Simulation summary

## ScVB3 in Cmcm
r²SCAN results
elastic constant (C44): 212 GPa
elastic constant (C55): 236 GPa
elastic constant (C66): 187 GPa

## CrGeS3 in R-3, no. 148
HSE06 results
calculated band gap: 2.49 eV

## CaLa2GeO6 in R-3, no. 148
r2SCAN with spin–orbit coupling results
valence spin splitting: 0.00 meV
valence spin splitting coefficient α: 0.00 eV Å
conduction spin splitting: 0.00 meV
conduction spin splitting coefficient α: 0.00 eV Å

## LaAu2InGa in P4/nmm
r²SCAN results
unscreened plasma energy of free electrons: 4.70 eV
least unscreened plasma energy over polarisations: 3.38 eV
lowest plasmon: 11.08 eV
plasmonic quality −ε1/ε2 at 633 nm: 0.33
sunlight absorbed by an opaque piece: 39 %
daylight through a 10 nm film: 31 %